monoclinic S2Se4TiZr2 (space group C2/m, monoclinic) was studied in r2SCAN+D3(BJ), where its mean distance from the Zr site to its 6 nearest neighbours equals 2.636 Å.
BaCa3O4 (space group Cmmm) was studied in hybrid DFT (HSE06), where its formation energy equals -2.78 eV/atom.
Within r2SCAN+rVV10, rhombohedral CoKS2 (space group R3m, rhombohedral) is found to have a theoretical smallest direct gap of 1.442 eV.
tetragonal C4MoNbTa2 (space group P4/mmm, tetragonal) was studied in HSEsol, where its density of states within about 0.2 eV of the Fermi level equals 0.303 states/eV per atom.
cubic Au3Se4V (space group P-43m, cubic) ((110) biaxial strain, ε = -0.75%) was studied in hybrid DFT (HSE06), where its density equals 7.219 g/cm³, its mean distance to the nearest neighbour equals 2.449 Å, its shortest distance from Se to its first shell of neighbours equals 2.389 Å, its longest distance from Se to its first shell of neighbours equals 2.552 Å and its strain normal to the (110) plane equals 0.657 %.
trigonal Al3N2Sb (space group P3m1, trigonal) was studied in DFT-PBEsol, where its formation energy equals -0.78 eV/atom.
tetragonal CuGa3P2S2 (space group P-4m2, tetragonal) was studied in PET-OMat-S (machine-learned potential), where its shear modulus (Hill average) equals 41.41 GPa, its Young's modulus (Hill average) equals 104.7 GPa, its elastic constant C11 equals 141.7 GPa, its elastic constant C12 equals 27.57 GPa, its elastic constant C13 equals 55.13 GPa and its elastic constant C33 equals 108.3 GPa.
monoclinic HgSc2Se2Te2 (space group C2, monoclinic) was studied in r2SCAN+rVV10, where its hole mass (harmonic mean over directions) equals 1.627 m_e.
Within vdW-DF-C09, cubic Ga2OsTi (space group F-43m, cubic) (remark: doubtful: it includes the strain energy of another functional's geometry) is found to have a formation energy of -0.19 eV/atom.
tetragonal CaCl4CsRb (space group I4mm, tetragonal) ((001) biaxial strain, ε = -1.2%) was studied in r2SCANh+SOC, where its theoretical smallest direct gap equals 6.474 eV.
tetragonal B2CNiRhY (space group I-4m2, tetragonal) was studied in DFT (r2SCAN), where its density of states within about 0.2 eV of the Fermi level equals 0.195 states/eV per atom, its Drude plasma energy (mean over directions) equals 3.706 eV, its Drude plasma energy (in the basal plane) equals 3.549 eV, its Drude plasma energy (along c) equals 4.002 eV, its resistivity times mean free path, ρλ (mean over directions) equals 21.51 10⁻¹⁶ Ω m² and its resistivity times mean free path, ρλ (in the basal plane) equals 23.02 10⁻¹⁶ Ω m².
Within OFR2, Zr2AlN (space group R-3m) is found to have a volume of 16.2 Å³/atom.